DFT results

r2SCAN+rVV10 run on La-doped antipolar orthorhombic Pbca HfO2 with 6.25% La on the cation sites and 1.56% charge-compensating O vacancies on the O sites, in-plane cell vectors of the polar phase's (001) plane scaled by -3% biaxial strain, own orientation of lowest energy, one special quasi-random Hf30La2O63 cell (remark: not checked against measurements) finished: shortest cell edge in the pseudocubic setting = 4.892 Å, intermediate pseudocubic lattice constant = 5.106 Å, largest pseudocubic lattice parameter = 5.299 Å
DFT-PBEsol run on polar orthorhombic (Pca21) Hf0.5Zr0.5O2 with Lu on 6.25% of the cation sites and compensating vacancies on 1.56% of the O sites, clamped to the polar phase's (111) plane at -2% biaxial strain, in its own lowest orientation, one quasi-random Hf15Zr15Lu2O63 cell (remark: not checked against measurements) finished: shortest cell edge in the pseudocubic setting = 5.020 Å, intermediate pseudocubic lattice constant = 5.050 Å, largest pseudocubic lattice parameter = 5.198 Å